amorphous In-Ga-Zn oxide (In:Ga:Zn = 1:4:1), O atom (neighbours Ga at 1.86 Å (which has 5 O), Ga at 2.05 Å (5 O), In at 2.13 Å (5 O); 1.92 Å from the defect) at an O vacancy (charge +2; the missing O was bonded to 3 Ga; nearest metals Ga at 1.8 Å, Ga at 2.1 Å, Ga at 2.3 Å, In at 2.8 Å and Ga at 3.3 Å) by LAK with a full core hole on r²SCAN geometries (remark: such values missed their lab check; a learned potential made the glass; includes a lasting rearrangement of the glass) => shift of the onset of the O K-edge absorption (relative to the same atom without the defect) 0.51 eV, shift of the centroid of the O K-edge absorption (relative to the same atom without the defect) 0.24 eV
diamond-cubic germanium (Fd$\bar{3}$m), oxygen-aluminum pair ($\mathrm{O_{i}}$–$\mathrm{Al_{Ge}}$), global-minimum configuration found for each charge state by r²SCAN => lowest principal value of the elastic dipole (positive if it expands the crystal) (charge -1, Fermi level at the valence band top) 3.7 eV, middle principal value of the elastic dipole (positive if it expands the crystal) (charge -1, Fermi level at the valence band top) 3.7 eV, highest principal value of the elastic dipole (positive if it expands the crystal) (charge -1, Fermi level at the valence band top) 13.7 eV
HfO2 (Pca21), La on Hf's site next to interstitial H, charge 0, C1 symmetry, local vibrational mode: the 2nd highest of 2, a bend or wag of H across its bond to O by r²SCAN => isotope shift of the harmonic wavenumber (¹⁸O in place of ¹⁶O at an O 0.97 Å from the defect's H) -2.2 cm-1
V impurity at the coincidence interface of (111)-oriented Cu and (0001)-oriented Ru, 1 solute per 0.72 nm², 13:12 surface unit cell match, twist angle 16.1°, Ru strain -2.7% and -2.7% by PBEsol (remark: the same calculation in r2SCAN missed its lab check; an idealized interface, with no sites tried inside the Ru; the conductor would break within itself first) => Rice-Wang change in the work of separation per solute atom (negative if embrittling) (solute on the Ru fracture surface) 0.46 eV
hexagonal Sc (scandium) (P6$_3$/mmc), cleavage fracture on (01$\bar{1}$2) planes, bulk interplanar distance at the cut d = 1.29 Å by PBEsol on rescaled r²SCAN geometries (remark: not checked against measurements) => relaxed work of separation (both faces together, in the 1×1 cell) 2.73 J/m², rigid work of separation (both faces together, unrelaxed) 2.86 J/m², peak traction (in rigid separation, estimated at r2SCAN's peak opening) 11.6 GPa
Au/Re(0001) (single adatom) by PBEsol (remark: the same calculation in r2SCAN+rVV10 missed its lab check on barriers) => hopping diffusion barrier in the easiest direction 0.235 eV
aqueous-phase hydrolysis of the V-O linkage by H$_3$O⁺ in the VO(OH)$_2$-OVO(OH)$_2$ cluster representing V$_2$O$_5$, with 3 extra water molecules treated explicitly, 1 mol L⁻¹ etchant, via hydrolysis by ωB97M-V/SMD//B3LYP-D4 (remark: this method missed its lab check; includes the metal's uptake of water; the metal may hold too few waters; forms with a further bridge, which can be much lower, were left out) => Gibbs energy of the reactant complex relative to the separated reactants (25 °C) 41.5 kJ/mol
rutile tin(IV) oxide (P4$_2$/mnm), rhodium replacing tin ($\mathrm{Rh_{Sn}}$), charge +1, spin 1, about D2h symmetry, nucleus: Sn with 6 O at 2.05 to 2.14 Å, 3.72 Å from the atom with the most spin, mean of 4 alike by r²SCAN on HSE06 geometries (remark: the isotropic part lacks core polarization) => isotropic ¹¹⁹Sn hyperfine coupling a 27.7 MHz, axial ¹¹⁹Sn hyperfine coupling b (A∥ = a + 2b) -0.81 MHz
cubic AuAl$_2$ (gold dialuminide) (Fm$\bar{3}$m), one B atom captured by the Au monovacancy, B–Al coordination number 8, E$_f$(V_Au) included, reference states: rhombohedral α-B and elemental Au by r²SCAN+rVV10 on rescaled r²SCAN geometries (remark: not checked against measurements) => solution energy (without zero-point energy) 1.95 eV
O vacancy with added F near the interface of monoclinic HfO$_2$(001) on amorphous SiO$_2$, 2.0 Å from interface 1 on the amorphous SiO$_2$ side by HSE06 (remark: one site in one model; not checked against measurements) => binding energy (positive if bound) relative to a free F atom (charge +1 before and after) 6.91 eV, binding energy (positive if bound) relative to a free F atom (Fermi level at the VBM of monoclinic HfO2) 2.65 eV, binding energy (positive if bound) relative to a free F atom (Fermi level at mid-gap of monoclinic HfO2) 5.49 eV
SiH3SiHSiH3 adsorbed on Ru/Si-terminated CsCl-type RuSi(110) precovered with 2.1 tmm per nm², 0.97 nm² cell, tmm: trimethylenemethane by rev-vdW-DF2 (remark: this method missed its lab check on clean surfaces; the surface itself rearranges; a bond is so stretched that an adsorbate may be little more than its pieces; the layer rearranges into a higher form than its reference, and a lower one may exist; an adsorbed state may be short-lived) => change in adsorption energy from the clean surface (positive if weaker) 0.48 eV
the reaction Sc(MeCp)3(g) + 1/2 Si2H6(g) → ScSi(s) + 3 cyclo[C(CH2)CHCHCHCH](g) + 3 H2(g) by CCSD(T) with measured sublimation enthalpies and rev-vdW-DF2's formation energy of the solid => reaction enthalpy at 298 K 5.17 eV
cubic C (carbon) (Fd$\bar{3}$m), germanium-boron pair ($\mathrm{Ge_{C}}$–$\mathrm{B_{C}}$), charge 0, spin 1/2, about C3v symmetry, nucleus: C with 4 C at 1.52 to 1.56 Å, 4.23 Å from the atom with the most spin, mean of 3 alike by HSE06 => isotropic ¹³C hyperfine coupling a 6.50 MHz, axial ¹³C hyperfine coupling b (A∥ = a + 2b) 2.45 MHz, net spin on the atom (in its Voronoi cell) 0.017 electrons, net s spin on the atom (in its PAW sphere) 0.001 electrons, net p spin on the atom (in its PAW sphere) 0.011 electrons
ligand redistribution SiH$_3$I(g) + AlH$_3$(g) → SiH$_4$(g) + AlH$_2$I(g) by transition-state theory with Eckart tunneling on ωB97M-V//ωB97X-D3(BJ) (remark: not checked against measurements) => log10 of the rate constant in cm³ molecule⁻¹ s⁻¹ (100 °C, high-pressure limit) -14.4, log10 of the rate constant in cm³ molecule⁻¹ s⁻¹ (200 °C, high-pressure limit) -14.0, log10 of the rate constant in cm³ molecule⁻¹ s⁻¹ (300 °C, high-pressure limit) -13.7, log10 of the rate constant in cm³ molecule⁻¹ s⁻¹ (400 °C, high-pressure limit) -13.5
stack of ZrO$_2$ (monoclinic, (010) orientation) between TiN(001) electrodes with its oxygen content raised by 5.5 atoms/nm², added B atom (bonded to 2 O at 1.35 Å and 1 N at 1.44 Å; 1.2 Å outside the electrode's outer plane) at interstitial B (1.2 Å outside the electrode's outer plane) in a stack by r²SCAN (remark: one small model of the interface; includes a wider rearrangement of the stack) => Bader charge of B (ground state) 2.37 e
lattice diffusion of Co in Ir by r²SCAN (remark: this method missed its lab check) => energy of the substitutional Co above the most stable state of Co there 0.00 eV, energy of the pair of substitutional Co and a vacancy on Ir sites above the most stable state of Co there 1.66 eV